DFT results

baddeleyite (ZrO2), Co-for-Zr substitution, charge +2, spin 5/2, about C1 symmetry, nucleus: Zr with 7 O at 2.02 to 2.28 Å, 3.93 Å from the atom with the most spin by PBEsol on HSE06 geometries (remark: hardly checked against measurements for such a metal; a lower, rearranged state exists; the ground state is unsure; another electronic state than HSE06's; the isotropic part lacks core polarization) -> ⁹¹Zr anisotropic hyperfine coupling constant b (A∥ = a + 2b) 0.14 MHz